{"compound": "wurtzite GaN", "space_group": "P63mc", "system": "pair made of a substitutional Zn impurity at the Ga site and F in an interstitial position (Zn_{Ga}–F_{i}), charge -1, spin 1/2, about Cs symmetry, nucleus: Ga with 4 N at 1.94 to 1.96 Å, 1.94 Å from the atom with the most spin, mean of 2 alike", "method": "r2SCAN on HSE06 geometries", "quadrupole coupling eQVzz/h of ⁶⁹Ga [MHz]": 18.5, "net spin on the atom (in its Voronoi cell) [electrons]": -0.008}